compound & symmetry & functional & remark & magnetic moment per atom [Bohr magnetons per atom] \\
\hline
hexagonal potassium chromite & P6$_{3}$/mmc & r2SCAN+U & - & 0.00 \\
Nd2Ga2Se & R-3m & DFT (r2SCAN) & 4f moments left out & 0.00 \\
monoclinic calcium vanadium oxide CaV$_{3}$O$_{8}$ & C2/m & r2SCAN+U & the magnetic order is undecided & 0.08 \\
hexagonal CeNi$_{4}$Zn intermetallic & P-6m2 & r2SCAN+rVV10 & the magnetic order is undecided & 0.02 \\
monoclinic nickel osmium antimonide NiOsSb$_{4}$ & P2/m & r2SCAN+rVV10 & the magnetic order is undecided & 0.00 \\
tetragonal copper indium gallium telluride Cu$_{2}$InGaTe$_{4}$ & I-4 & DFT (r2SCAN) & - & 0.00 \\
rhombohedral Tl$_{2}$Zr(BO$_{3}$)$_{2}$ & R-3m & DFT (r2SCAN) & - & 0.00 \\
monoclinic Ta$_{3}$Te$_{4}$Se$_{2}$ & C2/m & r2SCAN+D4 & - & 0.00 \\
Co2PdNb4S12 & C2/m & DFT (r2SCAN) & - & 0.00 \\
orthorhombic Ti$_{3}$SiN & Cmcm & revTPSS & - & 0.00 \\
orthorhombic bismuth copper selenide Bi$_{4}$Cu$_{4}$Se$_{9}$ & Pnma & r2SCAN+rVV10 & - & 0.00 \\
trigonal HfZr$_{2}$Mn$_{9}$ intermetallic & P3m1 & DFT (r2SCAN) & - & 0.00 \\
La3Si4 & Immm & DFT (r2SCAN) & the magnetic order is undecided & 0.09 \\
triclinic Rh$_{3}$BSb & P-1 & DFT (r2SCAN) & - & 0.00 \\
La3NdO6 & R-3 & hybrid DFT (HSE06) & 4f moments left out & 0.00 \\
tetragonal potassium tetraperoxoniobate(V) & I-42m & hybrid DFT (HSE06) & - & 0.00 \\